crystal; symmetry; functional; volume [Å³ per atom]
ordered HfSnSe1.5S2.5; #8; PET-OMat-S+D3(BJ) (machine-learned potential); 23.5